Computed values

## film of orthorhombic YCuS2 (100) on cubic CrN (100)
r2SCAN+rVV10 with HSE06 band edges results
valence-band edge of YCuS2 above that of CrN: -0.30 eV
conduction-band edge of YCuS2 above that of CrN: 0.73 eV

## film of cubic ScAuSn (100) on rhombohedral NaRhO2 (10-14)
r2SCAN+rVV10 with HSE06 band edges results
valence-band edge of ScAuSn above that of NaRhO2: 1.60 eV
conduction-band edge of ScAuSn above that of NaRhO2: -1.49 eV

## film of orthorhombic GeAsSe (001) on orthorhombic ZnSiN2 (010)
r2SCAN+rVV10 with HSE06 band edges results
valence-band edge of GeAsSe above that of ZnSiN2: 0.22 eV
conduction-band edge of GeAsSe above that of ZnSiN2: -2.38 eV

## film of cubic perovskite RbCaF3 (100) on trigonal PtS2 (0001)
r2SCAN+rVV10 with HSE06 band edges results
valence-band edge of RbCaF3 above that of PtS2: -2.30 eV
conduction-band edge of RbCaF3 above that of PtS2: 5.21 eV

## film of cubic Cu3NbSe4 (110) on tetragonal CdSiAs2 (110)
r2SCAN+rVV10 with HSE06 band edges results
valence-band edge of Cu3NbSe4 above that of CdSiAs2: -0.24 eV
conduction-band edge of Cu3NbSe4 above that of CdSiAs2: 0.46 eV

## film of cubic Rb2O (110) on cubic Mg3P2 (110)
r2SCAN+rVV10 with HSE06 band edges results
valence-band edge of Rb2O above that of Mg3P2: -0.29 eV
conduction-band edge of Rb2O above that of Mg3P2: 0.22 eV

## film of tetragonal La2O2Te (101) on zircon GdVO4 (100)
r2SCAN+rVV10 with HSE06 band edges results
remark: 4f levels left out
valence-band edge of La2O2Te above that of GdVO4: 3.75 eV
conduction-band edge of La2O2Te above that of GdVO4: 1.91 eV

## film of tetragonal Ba3In2O6 (001) on orthorhombic SrN6 (001)
r2SCAN+rVV10 with HSE06 band edges results
valence-band edge of Ba3In2O6 above that of SrN6: 1.24 eV
conduction-band edge of Ba3In2O6 above that of SrN6: -1.56 eV